wurtzite AlN (0001) slab model (space group P63mc, 7 cation layers, no substrate), 2×2 slab, 3 OH⁻ on the positive face and 3 H⁺ on the negative face, 1 Ga on the Al sublattice per 33 Å² cell, in the outermost cation layer next to the H⁺-covered face; r2SCAN on r2SCAN+rVV10 geometries (remark: not checked against measurements); solution energy (taking up wurtzite GaN and giving off wurtzite AlN) -0.033 eV per Ga
T-phase (P42/nmc) ZrO2 (101) film with 6 layers of metal ions and vacuum on both sides, indexed with a = 3.6 Å, b = 3.6 Å, c = 5.2 Å, clean slab, 2 Zr replaced by Ga in the middle layers, with 1 O vacancy, per 45 Å² cell; r2SCAN+rVV10 (remark: not checked against measurements; the doped film is only metastable); solution energy per Ga, taking up β-Ga2O3 and giving off monoclinic ZrO2 1.021 eV per Ga; magnitude of the doping-induced change in the vacuum-level step 0.07 eV
free-standing Hf0.5Zr0.5O2 slab (parent phase: polar orthorhombic Pca21, orientation: (100), cation layers: 6), polarization along c, Hf and Zr in alternating planes, 1×2 cell, clean surfaces, 2 Ga substituting for Hf and 1 O vacancy per 51 Å² cell, dopants in the central layers; PBEsol on r2SCAN+rVV10 geometries (remark: not checked against measurements; the doped film is only metastable); solution energy per Ga, taking up β-Ga2O3 and giving off monoclinic HfO2 0.962 eV per Ga